formula  symmetry  case  theory  result
In4HgAs4S  No. 160  at the lattice parameters of HgIn4P4S  r²SCAN  ⟨d_NN⟩ 2.528 Å; mean distance between the arsenic site and the 4 closest atoms 2.561 Å
In3PtLa  No. 107  +2% (001) biaxial strain, out-of-plane dimension fixed  r²SCAN  ⟨d_NN⟩ 2.847 Å; minimum first-shell distance around In 2.634 Å; maximum first-shell In–neighbour separation r_max 3.264 Å